Calculated properties

TiNbNi (Fmmm)
functional: r²SCAN
450 nm reflectance: 56 %
550 nm reflectance: 61 %
633 nm reflectance: 65 %
650 nm reflectance: 66 %

Fe1 Ni2 Rh5 (I4/mmm)
functional: r²SCAN
450 nm reflectance: 71 %
550 nm reflectance: 74 %
633 nm reflectance: 75 %
650 nm reflectance: 75 %

Ru1 Si1 Ta1 (Ima2)
functional: r²SCAN
450 nm reflectance: 51 %
550 nm reflectance: 55 %
633 nm reflectance: 53 %
650 nm reflectance: 53 %

Y5IrCu4 (P4/mmm)
functional: r²SCAN
450 nm reflectance: 36 %
550 nm reflectance: 38 %
633 nm reflectance: 48 %
650 nm reflectance: 51 %

Al2 La1 Pd4 Zr1 (P-6m2)
functional: r²SCAN
450 nm reflectance: 44 %
550 nm reflectance: 41 %
633 nm reflectance: 40 %
650 nm reflectance: 40 %

Al8 Ga1 Zn2 (C2/m)
functional: r²SCAN
450 nm reflectance: 90 %
550 nm reflectance: 88 %
633 nm reflectance: 85 %
650 nm reflectance: 83 %

Rh3 Ta1 (R-3m)
functional: r²SCAN
450 nm reflectance: 62 %
550 nm reflectance: 54 %
633 nm reflectance: 52 %
650 nm reflectance: 52 %

Cu1 Pt2 Zr1 (Pmmn)
functional: r²SCAN
450 nm reflectance: 52 %
550 nm reflectance: 55 %
633 nm reflectance: 56 %
650 nm reflectance: 56 %